Simulation summary

formula & symmetry & system & theory & remark & result \\
\hline
C54 TiGe2 & Fddd & -0.5% uniaxial strain along [001] & HSE06 hybrid DFT & - & wavenumber of the lowest-lying optical phonon at the Brillouin zone centre (negative if imaginary) 95.53 1/cm \\
Cu2As & Fm-3m & - & r2SCAN+SOC & - & density of states within about 0.2 eV of the Fermi energy 0.388 states/eV per atom; average electron speed at the Fermi level 8.080 10⁵ m/s; direction-averaged Drude plasma frequency 6.770 eV; orientation-averaged ρλ product 9.076 10⁻¹⁶ Ω m² \\
Ba1 Si2 Sn1 Zn1 & I-4m2 & - & PET-MAD-S 1.6 (machine-learned potential) & - & wavenumber of the lowest-lying optical phonon at the Brillouin zone centre (negative if imaginary) 89.24 1/cm \\
Ga1 Mn4 Pb4 Zn3 & Amm2 & - & HSE06 hybrid DFT & not the ground state & total magnetic moment per atom 1.3 Bohr magnetons per atom \\
Ag4 Au1 Cu1 & C2/m & - & DFT-LDA & - & cell volume per atom 15 Å³/atom \\
MgAgInTe3 & Cm & - & HSE06 hybrid DFT & - & theoretical min. direct gap 1.220 eV \\
Ba1 Cu1 Sn1 Zn1 & R3m & with the lattice vectors of BaCuZnAl & HSE06 hybrid DFT & - & density of states within about 0.2 eV of the Fermi energy 0.525 states/eV per atom; average electron speed at the Fermi level 4.796 10⁵ m/s \\
Ir3 Pt1 & Cmmm & - & DFT (PBEsol) & - & electron-phonon coupling constant λ 0.460; electron mean free path (EMFP) at 300 K 5.995 nm \\
Ga2 Po1 Te4 & I4/m & - & r2SCAN meta-GGA & - & static relative permittivity 18 \\
Lu3 O4 S3 Sc1 & Amm2 & - & r2SCAN meta-GGA & - & hole conductivity effective mass (directional harmonic mean) 0.779 mₑ; maximum phonon frequency at Γ (simulation cell) 576.7 1/cm; E_mix (ref. Lu4S3O4 and Sc4S3O4, both Amm2) -5.376 meV/atom \\
Hf3 In1 Sc5 & Imm2 & - & MACE-MPA-0 (machine-learned potential) & - & cell volume per atom 23 Å³/atom \\
Al4 Cu3 Rh1 & Cmmm & - & BEEF-vdW & - & cell volume per atom 13 Å³/atom \\